DFT results

| Crystal | Space group | System | Method | Remark | Result |
|---|---|---|---|---|---|
| amorphous ternary oxide containing gallium and zinc in a mole ratio of 1 to 5 | - | O atom (neighbours Ga at 1.84 Å (which has 4 O), Zn at 1.98 Å (4 O), Zn at 2.06 Å (4 O), Zn at 2.09 Å (4 O); 3.83 Å from the defect) at interstitial H (charge -1; as H on metal; nearest metals Zn at 1.6 Å, Zn at 1.7 Å, Ga at 3.3 Å, Zn at 3.4 Å and Zn at 3.5 Å) | r2SCAN ΔSCF | not checked against measurements; a learned potential made the glass; usually not the lowest form at this charge; includes a lasting rearrangement of the glass; without the cell's charged background, about 0.2 eV higher per unit of positive charge | ΔBE(O 1s) relative to the O mean in the defect-free film 0.42 eV |
| amorphous ternary oxide containing gallium and zinc in a mole ratio of 1 to 2 | - | O atom (neighbours Ga at 1.84 Å (which has 4 O), Zn at 1.89 Å (4 O), Zn at 1.94 Å (4 O)), no defects, quench #5 | r2SCAN ΔSCF | not checked against measurements; a learned potential made the glass | ΔBE(O 1s) relative to the O mean in the defect-free film 0.03 eV |
| amorphous In-Ga-Zn-O (In:Ga:Zn = 5:1:6) | - | O atom (neighbours Ga at 1.82 Å (which has 4 O), In at 2.07 Å (5 O), In at 2.13 Å (5 O); 3.49 Å from the defect) at an O vacancy holding one H (charge +1; as H on metal; the missing O was bonded to 2 In and 2 Zn; nearest metals Zn at 1.7 Å, In at 2.0 Å, In at 2.6 Å, Zn at 2.8 Å and Zn at 3.0 Å) | r2SCAN ΔSCF | not checked against measurements; a learned potential made the glass; without the cell's charged background, about 0.2 eV higher per unit of positive charge | ΔBE(O 1s) relative to the O mean in the defect-free film 0.33 eV |
| amorphous In-Ga-Zn oxide (In:Ga:Zn = 4:1:1) | - | O atom (neighbours In at 2.19 Å (which has 6 O), In at 2.20 Å (6 O), In at 2.24 Å (6 O), In at 2.36 Å (6 O), In at 2.46 Å (6 O)), defect-free, quenched sample 6 | HSE06 ΔSCF on r2SCAN geometries | not checked against measurements; a learned potential made the glass | ΔBE(O 1s) relative to the O mean in the defect-free film -0.01 eV |
| fluorinated monoclinic HfO2(-111), with 18.3 F per nm² | - | O atom (bonded to 2 H, and to Hf of the surface; donating an H bond to F) of intact adsorbed H2O, coverage 0.76 per nm² | r2SCAN ΔSCF on r2SCAN+rVV10 geometries | not checked against measurements; the surface is metastable, as it has a lower form; a bond of the surface opens | oxygen 1s core-electron binding energy shift (ΔCEBE) from O bonded to 2 H in gaseous H$_2$O 0.98 eV; O 1s CLS in the initial-state approximation, relative to O bonded to 2 H in an isolated H$_2$O molecule 3.05 eV; screening contribution to the O 1s binding energy shift with respect to O bound to 2 H atoms in gaseous H$_2$O -2.07 eV |
| amorphous In-Ga-Zn-O (In:Ga:Zn = 10:1:1) | - | O atom (neighbours Zn at 1.88 Å (which has 4 O), In at 2.08 Å (6 O), Zn at 2.11 Å (5 O), In at 2.40 Å (6 O); 2.57 Å from the defect) at interstitial H (charge -1; as H on metal; nearest metals Zn at 1.8 Å, In at 1.9 Å, In at 2.9 Å, In at 3.3 Å and In at 3.4 Å) | LAK ΔSCF on r2SCAN geometries | not checked against measurements; a learned potential made the glass; the structure isn't a minimum in HSE06; usually not the lowest form at this charge; without the cell's charged background, about 0.2 eV higher per unit of positive charge | ΔBE(O 1s) relative to the O mean in the defect-free film -0.67 eV |
| amorphous In-Ga-Zn oxide (In:Ga:Zn = 3:2:1) | - | O atom (neighbours Ga at 1.88 Å (which has 5 O), Zn at 1.98 Å (4 O), In at 2.12 Å (6 O), Ga at 2.22 Å (5 O)), defect-free, quenched sample 4 | r2SCAN ΔSCF | not checked against measurements; a learned potential made the glass | ΔBE(O 1s) relative to the O mean in the defect-free film -0.02 eV |
| amorphous In-Ga-Zn-O (In:Ga:Zn = 3:1:2) | - | O atom (of a hydroxyl; neighbours Zn at 2.08 Å (which has 5 O), In at 2.16 Å (6 O); H at 0.976 Å; 0.98 Å from the defect) at interstitial H (charge +1; as a hydroxyl; nearest metals In at 2.4 Å, In at 2.4 Å, Ga at 2.4 Å, Zn at 2.6 Å and Zn at 3.2 Å) | HSE06 ΔSCF on r2SCAN geometries | a learned potential made the glass; without the cell's charged background, about 0.2 eV higher per unit of positive charge | ΔBE(O 1s) relative to the O mean in the defect-free film 0.98 eV |
| Ge(001) with an overlayer of Al$_2$O$_3$ | - | O atom (bonded to 1 Al at 1.90 Å and 2 Ge at 1.90 to 1.91 Å; 4.2 Å from the defect's centre; 0.6 Å into the amorphous Al2O3 from the interface) at a Ge dangling bond (backed by three Ge) with N in place of the Ge (charge 0; 1.2 Å into the Ge from the interface) in a stack | HSE06 ΔSCF | atoms' shifts narrowly missed their lab check; one small model of the interface | O 1s XPS peak shift toward higher binding energy from the average position inside the amorphous Al$_2$O$_3$ before the defect is introduced 0.65 eV |
| Al$_2$SiO$_5$/GaN(0001) interface | - | O atom (bonded to 1 Si at 1.66 Å and 1 Al at 1.70 Å with an angle of 148°; 3.3 Å from the defect's centre; 1.2 Å into the amorphous Al2SiO5 from the interface at the N face (000-1) of GaN) at an N dangling bond (backed by three Ga) with O in place of the N (charge 0; 1.2 Å into the GaN from the interface at the N face (000-1) of GaN) in a stack | HSE06 ΔSCF | atoms' shifts narrowly missed their lab check; one small model of the interface | O 1s binding energy shift with respect to the same atom without the defect -0.08 eV |
| amorphous ternary oxide containing indium and gallium in a mole ratio of 1 to 5 | - | O atom (of those within 4 Å) whose 1s level changes most at an O vacancy (charge +2) | r2SCAN ΔSCF | not checked against measurements; a learned potential made the glass; without the cell's charged background, about 0.2 eV higher per unit of positive charge; some sites aren't minima in HSE06; most sites include a lasting rearrangement of the glass | mean O 1s core-level binding-energy shift over 38 sites (relative to the O mean in the defect-free film) 0.41 eV; lowest O 1s core-level shift among 38 sites, relative to the mean O 1s binding energy of the defect-free film -1.08 eV; XPS binding-energy shift of O 1s from the oxygen average in the defect-free film (highest value among 38 sites) 1.31 eV; average O 1s binding energy shift of the 4 O atoms coordinated by 2 Ga, with respect to the O average in the defect-free film -0.87 eV; average O 1s binding energy shift of the 20 O atoms coordinated by 3 Ga, with respect to the O average in the defect-free film 0.76 eV; O 1s XPS binding energy shift from the oxygen average of the defect-free film, mean of the 4 sites coordinated to 2 In and 2 Ga 0.67 eV |
| amorphous ternary oxide containing indium and zinc in a mole ratio of 1 to 2 | - | O atom (neighbours Zn at 1.87 Å (which has 4 O), Zn at 2.06 Å (4 O), In at 2.17 Å (6 O), Zn at 2.18 Å (4 O); 2.55 Å from the defect) at interstitial H (charge -1; as H on metal; nearest metals Zn at 1.6 Å, Zn at 1.7 Å, In at 2.8 Å, Zn at 2.8 Å and Zn at 3.3 Å) | r2SCAN ΔSCF | not checked against measurements; a learned potential made the glass; usually not the lowest form at this charge; without the cell's charged background, about 0.2 eV higher per unit of positive charge | ΔBE(O 1s) relative to the O mean in the defect-free film -0.29 eV |
| amorphous In-Zn oxide (In:Zn = 1:3) | - | O atom (of a hydroxyl; neighbours Zn at 2.00 Å (which has 4 O), Zn at 2.01 Å (4 O), Zn at 2.07 Å (5 O); H at 0.968 Å; 0.97 Å from the defect) at an O vacancy holding two H (charge +2; as one H on metal and a hydroxyl; the missing O was bonded to 3 In and 1 Zn; nearest metals Zn at 1.7 Å, In at 2.0 Å, In at 2.6 Å, In at 3.0 Å and In at 3.6 Å) | r2SCAN ΔSCF | a learned potential made the glass; without the cell's charged background, about 0.2 eV higher per unit of positive charge | ΔBE(O 1s) relative to the O mean in the defect-free film 2.14 eV |
| amorphous ternary oxide containing indium and gallium in a mole ratio of 3 to 1 | - | O atom (neighbours In at 2.06 Å (which has 6 O), In at 2.06 Å (5 O), In at 2.17 Å (6 O)), no defects, quench #8 | LAK ΔSCF on r2SCAN geometries | not checked against measurements; a learned potential made the glass | ΔBE(O 1s) relative to the O mean in the defect-free film -0.57 eV |
| amorphous ternary oxide containing indium and zinc in a mole ratio of 1 to 5 | - | O atom (neighbours Zn at 1.90 Å (which has 3 O), Zn at 1.98 Å (4 O), Zn at 2.02 Å (4 O), In at 2.44 Å (6 O); 2.45 Å from the defect) at an O vacancy (charge +2; the missing O was bonded to 4 Zn; nearest metals Zn at 2.0 Å, Zn at 2.1 Å, Zn at 2.3 Å, Zn at 2.5 Å and Zn at 3.3 Å) | LAK ΔSCF on r2SCAN geometries | not checked against measurements; a learned potential made the glass; includes a lasting rearrangement of the glass; without the cell's charged background, about 0.2 eV higher per unit of positive charge | ΔBE(O 1s) relative to the O mean in the defect-free film 0.55 eV |
| amorphous ternary oxide containing indium and gallium in a mole ratio of 2 to 1 | - | O atom (of a hydroxyl; neighbours In at 2.22 Å (which has 6 O), In at 2.24 Å (5 O), In at 2.41 Å (4 O); H at 0.989 Å; 0.99 Å from the defect) at interstitial H (charge -1; as a hydroxyl; nearest metals Ga at 2.4 Å, In at 2.5 Å, In at 2.6 Å, In at 2.6 Å and In at 2.9 Å) | HSE06 ΔSCF on r2SCAN geometries | a learned potential made the glass; it may ionize in a larger cell; metals trap two of the electrons, and in HSE06 such forms are almost never as stable as charge +1; without the cell's charged background, about 0.2 eV higher per unit of positive charge | ΔBE(O 1s) relative to the O mean in the defect-free film 1.01 eV |
| Si(111) slab with every first-layer Si singly terminated by Cl | - | O atom (in O2Ru; bonded to Ru) of reacted RuO4 (split into ClO2Ru (with Cl from the slab, on Si) and 2 × O (on Si)), θ = 0.87 nm⁻² | HSE06 ΔSCF on r2SCAN+rVV10 geometries | not checked against measurements; other products may be lower; less sure, as electrons probably drifted into a level that the hole pulls down | O 1s XPS chemical shift referenced to the O atom bonded to Ru in the free RuO$_4$ molecule -2.22 eV |
| amorphous In-Ga-Zn-O (In:Ga:Zn = 2:3:1) | - | O atom (of a hydroxyl; neighbours In at 2.23 Å (which has 4 O), In at 2.28 Å (6 O), In at 2.40 Å (6 O); H at 0.978 Å; 0.98 Å from the defect) at an O vacancy holding two H (charge +2; as one H on metal and a hydroxyl; the missing O was bonded to 2 In and 1 Ga; nearest metals Ga at 1.8 Å, In at 2.1 Å, In at 2.5 Å, Ga at 2.9 Å and Zn at 3.1 Å) | LAK ΔSCF on r2SCAN geometries | a learned potential made the glass; without the cell's charged background, about 0.2 eV higher per unit of positive charge | ΔBE(O 1s) relative to the O mean in the defect-free film 1.58 eV |
| a-Al$_2$O$_3$/a-SiO$_2$ stack | - | O atom (bonded to 1 H at 1.00 Å and 2 Al at 1.85 to 1.92 Å; bonded to the added H; 2.6 Å into the amorphous Al2O3 from the interface) at an O vacancy with added 2 H (charge +2; 1.8 Å into the amorphous Al2O3 from the interface) in a stack | r2SCAN ΔSCF on HSE06 geometries | atoms' shifts narrowly missed their lab check; one small model of the interface; includes a wider rearrangement of the stack | O 1s XPS peak shift toward higher binding energy from the average position inside the amorphous Al$_2$O$_3$ before the defect is introduced 2.17 eV |
| a-HfO$_2$/a-In$_3$GaZn$_2$O$_8$ stack | - | O atom (bonded to 1 Zn at 1.98 Å and 2 Hf at 2.02 to 2.04 Å; 2.2 Å from the defect's centre; 1.5 Å into the amorphous HfO2 from the interface) at an O vacancy with added NH (charge +2; 0.4 Å into the amorphous In3GaZn2O8 from the interface) in a stack | PBEsol ΔSCF on HSE06 geometries | atoms' shifts narrowly missed their lab check; one small model of the interface; includes a wider rearrangement of the stack; the passivant doesn't stay bonded at the defect; a lower structure may be missing | O 1s binding energy shift with respect to the same atom without the defect 0.54 eV; initial-state contribution to the O 1s core-level shift relative to the same atom without the defect 0.45 eV; O 1s ΔBE, final-state part (with defect minus without, same atom) 0.09 eV |
| a-SiO$_2$ on a-InGaZnO$_4$ (model 2) | - | O atom (bonded to 1 H at 0.97 Å, 2 In at 2.14 to 2.20 Å and 1 Zn at 2.21 Å; bonded to the added H; 0.6 Å into the amorphous InGaZnO4 from the interface) at a Ga vacancy with added H (charge -2; 1.1 Å into the amorphous InGaZnO4 from the interface) in a stack | r2SCAN ΔSCF on HSE06 geometries | atoms' shifts narrowly missed their lab check; one small model of the interface; includes a wider rearrangement of the stack; atoms move off their sites | O 1s XPS peak shift toward higher binding energy from the average position inside the amorphous InGaZnO$_4$ before the defect is introduced 0.91 eV |
| hydroxylated wurtzite ZnO(10$\bar{1}$0) (OH_t 3.0 nm⁻², OH_br 3.0 nm⁻², H$_2$O 3.0 nm⁻²) | - | O atom (in C5H7O2; bonded to C, and to Zn of the surface; one of 2 alike) of reacted acetylacetone (enol) (split into C5H7O2 (on Zn) and H (on O)), θ = 0.75 nm⁻² | PBEsol ΔSCF on r2SCAN+rVV10 geometries | not checked against measurements; other products may be lower | O 1s XPS chemical shift from O bound to C in gas-phase acetylacetone (Hacac) -1.36 eV |
| rhombohedral LaAlO3 | R-3c | Ti on Al's site, charge +1, atom: O with 1 Al at 1.91 Å, 1 Ti at 1.94 Å and 4 La at 2.53 to 2.94 Å, 1.9 Å from the defect | r2SCAN ΔSCF | such values missed their lab check | O 1s XPS chemical shift relative to the defect-free host 0.31 eV; initial-state contribution to the O 1s core-level shift relative to the perfect crystal 0.63 eV; ΔE$_B$(O 1s) due to final-state effects (vs. the pristine host) -0.32 eV |
| (010)-oriented monoclinic HfO$_2$ between (110)-oriented molybdenum electrodes with an additional 5.6 oxygen atoms per square nanometre | - | O atom (bonded to 2 Hf at 2.00 to 2.07 Å and 1 Mo at 2.20 Å; 2.8 Å from the defect's centre; 2.0 Å into the monoclinic HfO2(010) from the electrode's outer plane) at Si on Mo's site (0.4 Å into the electrode from the electrode's outer plane) in a stack | PBEsol ΔSCF on r2SCAN geometries | atoms' shifts narrowly missed their lab check; one small model of the interface; includes a wider rearrangement of the stack | O 1s binding energy shift with respect to the same atom without the defect -0.26 eV; initial-state contribution to the O 1s core-level shift relative to the same atom without the defect -0.35 eV; O 1s ΔBE, final-state part (with defect minus without, same atom) 0.09 eV |
| bixbyite (Ia-3) Y$_2$O$_3$ with a hydroxylated (111) face carrying bridging OH at an areal density of 3.1 nm⁻² | - | O atom (in C2H3O2; bonded to C, and to 2 Y of the surface) of reacted acetic acid (split into C2H3O2 (on Y) and H (on O)), θ = 0.52 nm⁻² | r2SCAN ΔSCF on r2SCAN+rVV10 geometries | not checked against measurements; other products may be lower | O 1s XPS chemical shift referenced to the O atom bonded to C in the free AcOH molecule -2.30 eV; O 1s binding-energy shift excluding final-state relaxation, relative to O bound to C in gaseous AcOH -0.54 eV; final-state relaxation contribution to the O 1s chemical shift from oxygen bonded to carbon in the free AcOH molecule -1.76 eV |
| m-HfO$_2$(001) on a-SiO$_2$ | - | O atom (bonded to 1 Si at 1.67 Å and 2 Hf at 2.12 to 2.31 Å; 5.3 Å from the defect's centre; 0.5 Å into the monoclinic HfO2 from the interface) at an O vacancy (charge 0; 1.9 Å into the amorphous SiO2 from the interface) in a stack | HSE06 ΔSCF | atoms' shifts narrowly missed their lab check; one small model of the interface | O 1s binding energy shift with respect to the same atom without the defect -0.05 eV |
| amorphous ternary oxide containing gallium and zinc in a mole ratio of 2 to 1 | - | O atom (neighbours Ga at 1.85 Å (which has 4 O), Ga at 1.86 Å (4 O), Ga at 1.98 Å (4 O)), no defects, quench #7 | HSE06 ΔSCF on r2SCAN geometries | not checked against measurements; a learned potential made the glass | ΔBE(O 1s) relative to the O mean in the defect-free film 0.63 eV |
| amorphous In-Ga-Zn-O (In:Ga:Zn = 1:3:6) | - | O atom (of those within 4 Å) whose 1s level changes most at an O vacancy (charge 0) | HSE06 ΔSCF on r2SCAN geometries | not checked against measurements; a learned potential made the glass; some sites may ionize in a larger cell; some sites include a lasting rearrangement of the glass | O 1s XPS binding energy shift from the oxygen average of the defect-free film, mean of the 9 sites coordinated to 1 Ga and 3 Zn 0.06 eV; mean shift in O 1s core-electron binding energy (ΔCEBE) across the 5 sites whose first coordination shell is 1 In, 1 Ga and 2 Zn, measured from the O average in the defect-free film 0.12 eV; O 1s XPS binding energy shift from the oxygen average of the defect-free film, mean of the 3 sites coordinated to 1 In and 3 Zn -0.29 eV |
| amorphous SiO$_2$ on ($\bar{2}$01) β-Ga$_2$O$_3$ | - | O atom (bonded to 2 Si at 1.62 Å with an angle of 165°; 5.5 Å from the defect's centre; 4.3 Å into the amorphous SiO2 from the interface) at an O vacancy (charge 0; 1.3 Å into the amorphous SiO2 from the interface) in a stack | r2SCAN ΔSCF on HSE06 geometries | atoms' shifts narrowly missed their lab check; one small model of the interface | O 1s binding energy shift with respect to the same atom without the defect -0.24 eV |
| monoclinic zirconia | - | F–Sr complex ($\mathrm{F_{O}}$–$\mathrm{Sr_{Zr}}$), charge -1, on the O site with 3 Zr at 2.05 to 2.16 Å, atom: O with 2 Zr at 1.95 to 2.05 Å and 1 Sr at 2.28 Å, 2.3 Å from the defect | PBEsol ΔSCF on r2SCAN geometries | such values missed their lab check | O 1s binding energy shift with respect to the corresponding site in the pristine bulk -0.56 eV; ΔE$_B$(O 1s) relative to the perfect-crystal O site average -0.79 eV |
| a-ZrO$_2$/a-Al$_2$O$_3$ stack | - | O atom (bonded to 1 Al at 1.82 Å and 2 Zr at 2.09 to 2.11 Å; 0.2 Å from the defect's centre; at the interface) at an O vacancy (charge +1; spin moment 1 μB; 0.1 Å into the amorphous Al2O3 from the interface) in a stack | r2SCAN ΔSCF on HSE06 geometries | atoms' shifts narrowly missed their lab check; one small model of the interface; the mean of any spin-split line; atoms move off their sites; the defect has rebonded away from its first site | O 1s binding energy shift with respect to the same atom without the defect 1.31 eV |
| Si(111) with an overlayer of SiO$_2$ | - | O atom (bonded to 2 Si at 1.60 Å with an angle of 134°; 3.0 Å from the defect's centre; 5.2 Å into the amorphous SiO2 from the other interface) at interstitial H (charge -1; 6.0 Å into the amorphous SiO2 from the interface) in a stack | HSE06 ΔSCF | atoms' shifts narrowly missed their lab check; one small model of the interface | O 1s XPS peak shift toward higher binding energy from the average position inside the amorphous SiO$_2$ before the defect is introduced -0.84 eV |